Within HSE06, Ca$_{2}$PdSn$_{3}$ in #8 is found to have a density of states within about 0.2 eV of the Fermi level of 0.304 states/eV per atom.
Within rMS-RPBEl, MoIn in #11 is found to have a density of states within about 0.2 eV of the Fermi level of 0.622 states/eV per atom and a mean Fermi velocity of 4.650 10⁵ m/s.